Q: What does r²SCAN+rVV10 give for XeF₂ adsorbate on a distorted, bare cubic TaN(100) slab (coverage 0.65 per nm², reacted: split into Xe (on Ta) and 2 × F (on Ta), 2 Xe-F bonds opened) (remark: the thin slab distorts; the surface is metastable, as it has a lower form)?
A: The shortest interfacial Xe-Ta bond, adsorbate Xe to substrate Ta is 3.17 Å and the shortest interfacial F-Ta bond, adsorbate F to substrate Ta is 1.92 Å.

Q: What does HISS + transition-state theory with a kT/h prefactor give for an O vacancy near the interface of amorphous HfO2 on amorphous In2O3 (0.6 Å into the amorphous In2O3 from interface 1, total charge +2, reaction: H in the O vacancy + H on a nearby anion → the vacancy + H2) (remark: one path at one site in one model; not checked against measurements)?
A: The log10 of the ZPE-corrected reverse rate constant in s⁻¹ at 125 °C is 9.2 and the log10 of the ZPE-corrected reverse rate constant in s⁻¹ at 400 °C is 11.0.